Simulation summary

In₄Ga₄SSe₇ (Pm, #6) by HSEsol → theoretical smallest direct gap 1.168 eV
TaO₂F (tantalum dioxide fluoride) (P4₂/mmc, #131), -2.4% biaxial strain in (100), no Poisson relaxation by HSE06@PBE → theoretical smallest direct gap 4.487 eV; vs experiment: unstrained TaO2F (Pm-3m): optical gap 4.1 eV (powder, diffuse reflectance)
Hf2N2O (P21/m) by HSEsol → theoretical smallest direct gap 2.798 eV
ScTlSe2 (R-3m), -3.6% uniaxial strain along [0001] by revPBE → theoretical smallest direct gap 0.656 eV